Task: estimate the HSE result for a neutral aluminum vacancy (site 4 of 4) in ordered In0.125Ga0.25Al0.625N [Pmm2] (32-atom cell, μi = μi(pure element)) (remark: doubtful: it includes the strain energy of another functional's geometry).
Answer: defect formation enthalpy ΔHf 9.09 eV

Task: estimate the LDA result for MnMoV2 [Fm-3m].
Answer: mean density of states in a window of roughly ±0.4 eV centred on EF 0.626 states/eV per atom

Q: What does r²SCAN-L give for Al4Ba4NOP4 [Cmmm]?
A: The mean density of states in a window of roughly ±0.4 eV centred on EF is 0.331 states/eV per atom and the ΔH_mix relative to Ba2Al2P2O (I4/mmm) and Ba2Al2P2N (I4/mmm) is -12.80 meV atom⁻¹.

Task: estimate the r²SCAN result for the (11-20) surface of KTlI2 [R-3m] (9.8 Å film).
Answer: surface energy 0.17 J m⁻²

Task: estimate the GGA-PBEsol result for a neutral interstitial oxygen atom in AlCa2Cu3Ge4 [P-4m2] (30-atom cell, μi = μi(pure element)).
Answer: defect formation enthalpy ΔHf -2.17 eV

Q: What does BEEF-vdW give for the (100) surface of InPO4 [I-4] (5.2 Å film)?
A: The IP is 8.42 eV.

Q: What does HSE give for Al substituting for Ge in YGe [Pnma] (1 in 16)?
A: The mean density of states in a window of roughly ±0.4 eV centred on EF is 0.386 states/eV per atom.

Q: What does LDA give for a neutral iridium-on-tantalum antisite defect in AuIr2Ta2 [P4/mbm] (30-atom cell, μi = μi(pure element)) (remark: doubtful: it includes the strain energy of another functional's geometry)?
A: The defect formation enthalpy ΔHf is 1.34 eV.

Q: What does BLYP give for a strontium-on-rubidium substitution in ordered Rb0.5K0.5CaSb [P4mm] (sublattice concentration 1/4) (remark: doubtful)?
A: The cell spin magnetic moment is 0.169 μB and the largest local magnetic moment (spin contribution) is 0.011 μB.

Q: What does GGA-PBEsol give for a molybdenum-on-tin substitution in Pd2Sn [Pnma] (sublattice concentration 1/8)?
A: The a-axis length is 5.614 Å, the b-axis length is 4.175 Å, the unit-cell parameter c is 8.297 Å, the ⟨dNN⟩ (dopant site, 10-fold coordination) is 2.726 Å and the ΔV/V (per-atom volumes) is -1.424 %.

Task: estimate the N12 result for Cu2HfS4Tl2 [C2/m].
Answer: computed bandgap energy 0.53 eV

Q: What does HSE give for a neutral copper vacancy in Co3CuNb2 [R-3m] (24-atom cell, μi = μi(pure element)) (remark: doubtful: it includes the strain energy of another functional's geometry)?
A: The defect formation enthalpy ΔHf is -8.36 eV.